First-principles data

ordered Mg$_{0.5}$Zn$_{0.5}$S [Pna2$_1$, orthorhombic], wavelength: 2090
functional: crystal optics for second-harmonic generation (r2SCAN's bands, shifted to HSE06's gap)
walk-off angle along the optimal phase-matching direction at 2090 nm: 0.3 °
birefringence (λ = 2090 nm): 0.021
minimum phase-matchable second-harmonic wavelength λ$_{SH}$: 924 nm